First-principles data

[r2SCAN+SOC] HgSe3Zn2 (space group Cc) (remark: The undoped crystal's own electrons and holes change the coefficient by 10 μV/K or more up to 10¹⁸ per cm³ at 900 K, and the second set's often at heavier doping and lower temperature too. Those values hang on the gap, and on giving electrons and holes the same relaxation time. r2SCAN usually makes a gap too narrow. HSE06 gives these bands a gap of 1.32 eV): thermopower of the undoped material at 600 K assuming DOS-proportional scattering = -658 μV/K, thermopower of the undoped material at 900 K assuming DOS-proportional scattering = -428 μV/K
[DFT-r2SCAN] GdO4V (space group P4/nbm), at 300 K: lattice thermal conductivity = 6.6 W/mK, isotopically pure lattice thermal conductivity = 6.6 W/mK, κ_ph with boundary scattering for 100 nm grains = 4.7 W/mK, lattice heat diffusivity = 2.6 mm²/s, isochoric heat capacity Cv = 2.57 MJ/(m³ K), heat-capacity-weighted anharmonic linewidth (% of frequency) = 2.3 [experimental value: GdO4V (I41/amd): thermal conductivity 9.5 W/(m K) (single crystal, along c, undoped, approximate literature average)]